DFT results

compound  symmetry  theory  average LO phonon energy [meV]  static relative permittivity ε<sub>s</sub> entering the polaron model
Ruddlesden-Popper Ba<sub>4</sub>S<sub>10</sub>Zr<sub>3</sub>  No. 139  r2SCAN+rVV10  35  62.2